## Hf<sub>2</sub>Rh<sub>5</sub>Al [Pbam, orthorhombic]
r2SCAN results
states at the Fermi level per eV per atom of its element (Hf 5d): 0.21
states at the Fermi level per eV per atom of its element (Rh 4d): 0.64
states at the Fermi level per eV per atom of its element (Al 3p): 0.21

## MgNi<sub>4</sub>Sb [F-43m, cubic]
r2SCAN results
reflectance (450 nm): 52 %
reflectance (550 nm): 61 %
reflectance (633 nm): 61 %
reflectance (650 nm): 62 %